Computed values

crystal  symmetry  case  functional  result
Fe3GaAs  P-6m2  -  r²SCAN + spin-orbit coupling  orbital moments (spins along c, Ga) -0.005 μB; orbital moments (spins along c, As) 0.007 μB; orbital moments (spins along a, Ga) -0.003 μB
tantalum iron phosphide TaFe6P4  P-6m2  -  r²SCAN + spin-orbit coupling  orbital moments (spins along c, Ta) -0.016 μB
strontium chromium oxide Sr4Cr3O10  Cmce  -  r²SCAN+U  nearest neighbours (Cr–O) 1.88 Å; nearest neighbours (Sr–O) 2.51 Å
Zn5SeS4  P3m1  holes  HSE06 + spin-orbit coupling  highest power factor over relaxation time (with a coefficient of at least 100 microvolt per K, 300 K) 1.6 ×10¹⁰ W/(m K² s); highest power factor over relaxation time (with a coefficient of at least 100 microvolt per K, 600 K) 6.5 ×10¹⁰ W/(m K² s)